Calculated properties

At the r²SCAN+rVV10 level, KAuBr4 (I4/mcm) shows a net magnetic moment μ of 0.00 μB/atom. At the r2SCAN level, PaIr2B2C (I4/mmm, no. 139) shows a net magnetic moment μ of 0.11 μB/atom. According to HSE06, KHf2N3 (I4/mmm, no. 139) has a net magnetic moment μ of 0.00 μB/atom. At the r2SCAN level, Y2GeB2 (Cmmm) shows a net magnetic moment μ of 0.00 μB/atom. At the r2SCAN level, YIrTe (F-43m, no. 216) shows a net magnetic moment μ of 0.00 μB/atom. At the HSE06 level, NaCa2Sb (R-3m, no. 166) shows a net magnetic moment μ of 0.00 μB/atom. At the r²SCAN+rVV10 level, 2H-NbTe2 (remark: the magnetic order is undecided) shows a net magnetic moment μ of 0.00 μB/atom. According to r²SCAN+D4, LuHgSeBr (Cmcm, no. 63) has a net magnetic moment μ of 0.00 μB/atom. According to r²SCAN+rVV10, Rb2TlSbSe3 (P213, no. 198) has a net magnetic moment μ of 0.00 μB/atom. At the r2SCAN level, Cs2W2O7 (C2/c, no. 15) shows a net magnetic moment μ of 0.00 μB/atom. According to r²SCAN+rVV10, RhGeSi2As3 (P1, no. 1) has a net magnetic moment μ of 0.00 μB/atom. At the r2SCAN level, AgCuO2 (C2/m, no. 12) shows a net magnetic moment μ of 0.00 μB/atom. According to r2SCAN, Th3Rh2SnSb2 (P3m1, no. 156) has a net magnetic moment μ of 0.00 μB/atom. According to HSE06+D3, LaYCCl2 (P3m1, no. 156) has a net magnetic moment μ of 0.00 μB/atom. At the r2SCAN level, CsHBr4 (C2/m) shows a net magnetic moment μ of 0.00 μB/atom. At the r2SCAN level, LiHoIn2 (Cmcm, no. 63) (remark: 4f moments left out) shows a net magnetic moment μ of 0.00 μB/atom. At the r²SCAN+rVV10 level, SbOI (P4/nmm, no. 129) shows a net magnetic moment μ of 0.00 μB/atom. According to r2SCAN, La2(SO4)3 (C2/c, no. 15) has a net magnetic moment μ of 0.00 μB/atom. At the r²SCAN+rVV10 level, Ag3O (P-31m, no. 162) shows a net magnetic moment μ of 0.00 μB/atom. At the r²SCAN+rVV10 level, K2Sn3S6 (C2/m, no. 12) shows a net magnetic moment μ of 0.00 μB/atom. At the r²SCAN+rVV10 level, NaPa3O8 (I4/mmm, no. 139) shows a net magnetic moment μ of 0.00 μB/atom. According to r²SCAN+rVV10, Li3CuNb4O8 (P63/mmc, no. 194) has a net magnetic moment μ of 0.00 μB/atom. At the r2SCAN level, Ti7Fe16AlSi8 (Fm-3m, no. 225) shows a net magnetic moment μ of 0.00 μB/atom. At the r²SCAN+rVV10 level, Th2RuPdBi2 (P-4m2, no. 115) shows a net magnetic moment μ of 0.00 μB/atom.